* ScHfCoZn (space group #99): r2SCAN+rVV10 (remark: doubtful: it includes the strain energy of another functional's geometry) formation energy -0.4 eV/atom
* Sc6Sb2P (space group P-62m), In substituting for Sb, 8.33% In: r2SCAN density of states within about 0.4 eV of the Fermi level 1.067 states/eV per atom
* NbWCo10Pt2Al2 (space group #44): r2SCAN volume 12 Å³/atom
* Pt2NiZn (space group #139), (100) slab, 7.8 Å thin film: r2SCAN mean distance to the nearest neighbour 2.606 Å, distance between the film's outermost nuclei 5.995 Å, shortest distance between two atoms 2.584 Å